Computed values

crystal  space group  case  theory  mean atomic volume [Å3/atom]
SnSi6C  Pm  -0.75% biaxial strain in the (100) plane  GFN1-xTB (tight binding)  19.3